Simulation summary

Crystal, Case, Functional, Remark, Result
α-cristobalite SiO2(101) at a single-silanol coverage of 4.9 groups/nm², "etch step (*O)SiF3 + HF(g) + NH3(g) → *OH + NH3(g) + SiF4(g) (HF breaking the last Si-O back bond, with NH3 as the proton's relay), 1.63 nm² cell", r2SCAN+rVV10, -, "dipole moment change Δμ_z per cell (z pointing out of the surface, after minus before the step, any volatile product removed) 0.22 e Å"
a-InGaZnO4 cooled at a rate of 3 × 10¹² K/s, "O atom (bonded to 2 Ga and 1 Zn; 3.51 Å from the defect) at interstitial H (charge -1; as H on metal; nearest metals In at 1.8 Å, Zn at 2.5 Å, Ga at 2.9 Å, In at 3.1 Å and Ga at 3.1 Å)", r²SCAN, "not checked against measurements; a learned potential made the glass; usually not the lowest form at this charge; includes a lasting rearrangement of the glass; without the cell's charged background, about 0.2 eV higher per unit of positive charge; with the core hole its sign may differ", "O 1s binding energy shift without final-state effects, relative to the O average in the defect-free film -0.08 eV; initial-state O 1s core-level binding energy shift relative to the same atom in the defect-free structure 0.03 eV"
monoclinic hafnium dioxide, "Lu–Sn defect pair (Lu(Hf)–Sn(Hf)), charge 0, spin 1/2, about C1 symmetry, nucleus: O with 1 Sn at 2.01 Å, 1 Hf at 2.10 Å, 1 O at 2.24 Å and 1 Lu at 2.39 Å, 2.24 Å from the atom with the most spin", DD-PBE0 on HSE06 geometries, -, a_iso(¹⁷O) -38.8 MHz; anisotropic part b of the ¹⁷O hyperfine interaction (A∥ = a_iso + 2b) -61.1 MHz; oxygen-17 quadrupole coupling constant (QCC) 6.83 MHz; Voronoi spin population of the atom 0.378 electrons
single W atom adsorbed on a free-standing 2H-WS2 monolayer at +4% biaxial strain, -, rev-vdW-DF2, a further charge may be stable, lowest-energy charge state for a mid-gap Fermi level 0.00 e